Calcium substituting for hafnium complexed with an oxygen-site vacancy in monoclinic hafnium(IV) oxide (O site surrounded by 3 Hf atoms averaging 2.08 Å away, m_tot(q = +2) = 0 μB, m_tot(q = +1) = 1 μB, q = +2 not in its ground-state configuration) was studied in hybrid DFT (HSE06) (remark: may be a broken-symmetry spin state; one charge is never the lowest (negative U); from an extrapolated curve; such values missed their lab check), where its relaxation energy (charge +2, from the geometry of charge +1) equals 1.04 eV and its Huang Rhys factor (charge +2, from the geometry of charge +1) equals 34.

Within DD-RSH-CAM, Si on Zn's site in Zn4SeS3 (space group P-43m) (an ordered alloy) is found to have a distance from the Si atom to its nearest neighbour, S (charge +2) of 2.14 Å, a displacement of the Si atom from the lattice site (charge +2) of 0.03 Å, a distance from the Si atom to its nearest neighbour, S (charge 0) of 2.43 Å, a displacement of the Si atom from the lattice site (charge 0) of 0.53 Å, a distance from the Si atom to its nearest neighbour, S (charge -1) of 2.43 Å and a displacement of the Si atom from the lattice site (charge -1) of 0.89 Å.

An O atom (bonded to 3 Ga; 3.46 Å from the defect) at interstitial H (charge -1; as a hydroxyl; nearest metals Ga at 2.3 Å, Ga at 2.4 Å, In at 2.7 Å, In at 2.8 Å and In at 3.0 Å) in amorphous In-Ga-Zn oxide (In:Ga:Zn = 2:3:1) was studied in HSE06 on r2SCAN geometries (remark: such values missed their lab check; a learned potential made the glass; metals trap two of the electrons, and in HSE06 such forms are almost never as stable as charge +1; includes a lasting rearrangement of the glass), where its quadrupole coupling C_Q of ¹⁷O equals 5.70 MHz.

Within DD-r2SCAN, Zn on Ge's site in rutile GeO2 (space group P42/mnm) (net spin 3 μB at charge +1 and 2 μB at charge 0) (remark: such values missed their lab check) is found to have a relaxation energy (charge +1, from the geometry of charge 0) of 0.69 eV, a Huang Rhys factor (charge +1, from the geometry of charge 0) of 11, an effective phonon energy (charge +1, along the +1/0 configuration coordinate) of 51 meV, a relaxation energy (charge 0, from the geometry of charge +1) of 0.76 eV, a Huang Rhys factor (charge 0, from the geometry of charge +1) of 11 and an effective phonon energy (charge 0, along the +1/0 configuration coordinate) of 56 meV.

The band of the symmetric Mo-O stretch of O bonded to Al and Mo (one mode per cell) at the reacting site after the step MoO2Cl2 → MoO2Cl* + Cl* on bare Al(111) (1.1 nm² cell) was studied in r2SCAN+rVV10 (remark: not checked against measurements; this method's intensities are noisy here, and weak ones by twofold or more; the product may have lower forms), where its infrared intensity (per cell, field normal to the surface) equals 1.1 km/mol.

Within LAK on r2SCAN geometries, an O atom (bonded to 1 Ga and 3 Zn; 3.06 Å from the defect) at an O vacancy (charge +2; the missing O was bonded to 1 Ga and 2 Zn; nearest metals Zn at 1.7 Å, Ga at 2.6 Å, Zn at 3.1 Å, Zn at 3.2 Å and Ga at 3.3 Å) in amorphous gallium-zinc oxide (1:2 Ga:Zn) (remark: such values missed their lab check; a learned potential made the glass; the sign means little, as η is near 1) is found to have a quadrupole coupling C_Q of ¹⁷O of -2.25 MHz.

the initially bare hexagonal La₂O₃(0001) surface with 2 Br in place of each of 5.8 O per nm² (lateral cell area of 1.20 nm²) was studied in r2SCAN+rVV10 (remark: a rebuilt layer, which a real surface needn't reach), where its mean Bader charge before the modification (surface La bonded to 1 Br of the added atoms) equals 2.08 e, its mean Bader charge after the modification (surface La bonded to 1 Br of the added atoms) equals 2.15 e, its mean length of the intact back bonds to O before the modification (surface La bonded to 1 Br of the added atoms) equals 2.490 Å and its mean length of the intact back bonds to O after the modification (surface La bonded to 1 Br of the added atoms) equals 2.496 Å.

near-interface N_O in an a-HfO₂/a-InGaZn₄O₇ stack (distance to interface 2 = 1.7 Å, in a-HfO₂, Hf coordination number 3) was studied in hybrid DFT (HSE06) (remark: one site in one model; shallow levels aren't counted; includes a wider rearrangement of the stack; a more oxidized form may be more stable), where its stable charge with the Fermi level at the VBM of amorphous InGaZn4O7 equals 5 e and its stable charge with the Fermi level at the CBM of amorphous InGaZn4O7 equals -1 e.

Within harmonic transition-state theory on RPBE//rev-vdW-DF2, N₂H₄* dissociation to 2 NH₂* on Ir(211) pre-covered with 12.8 F atoms/nm² (simulation cell of 1.09 nm² in the surface plane) (remark: the layer rearranges into a higher form than its reference, and a lower one may exist) is found to have a log10 of the forward rate constant in s⁻¹ (200 °C) of -1.4, a log10 of the forward rate constant in s⁻¹ (300 °C) of 1.3, a log10 of the forward rate constant in s⁻¹ (400 °C) of 3.2 and a log10 of the backward rate constant in s⁻¹ (300 °C, per site at unit coverages) of 3.6.

Ag on Si's site in 3C-SiC (space group F-43m) (3C polytype, charge -2, spin 1/2, about C3v symmetry, nucleus: C with 3 Si at 1.83 to 1.84 Å and 1 Ag at 2.16 Å, with the most spin) was studied in hybrid DFT (HSE06), where its isotropic ¹³C hyperfine coupling a equals 51.5 MHz, its axial ¹³C hyperfine coupling b (A∥ = a + 2b) equals 39.2 MHz, its net spin on the atom (in its Voronoi cell) equals 0.411 electrons, its net s spin on the atom (in its PAW sphere) equals 0.015 electrons and its net p spin on the atom (in its PAW sphere) equals 0.221 electrons.

Within DFT (r2SCAN), (Mg, Zr) co-doped layered hexagonal Al₀.₇₅Sc₀.₂₅N with 8.33% Mg and 8.33% Zr on the cation sites, layers held flat (fully relaxed, single Al₂₈Sc₁₂Zr₄Mg₄N₄₈ SQS) (remark: not checked against measurements) is found to have an energy relative to the wurtzite phase of 61.1 meV per formula unit.

A surface Ta atom (bonded to 3 N, and to 2 C and 2 O of the adsorbate; 0.1 Å above the adsorbate-free surface's top heavy atom) beside reacted Mo(CO)6 (split into C5MoO5 (on Ta) and CO (on Ta)) on bare θ-TaN(0001), ending in Ta (areal coverage of 1.12 per square nanometer) was studied in r2SCAN ΔSCF on r2SCAN+rVV10 geometries (remark: its lab check passed, but had no case like this; the surface is metastable, as it has a lower form; other products may be lower), where its core-level Ta 4f7/2 binding-energy shift (relative to the substrate's own line) equals -0.27 eV, its initial-state part of the Ta 4f7/2 shift (relative to the substrate's own line) equals 0.10 eV and its final-state (screening) part of the Ta 4f7/2 shift (relative to the substrate's own line) equals -0.37 eV.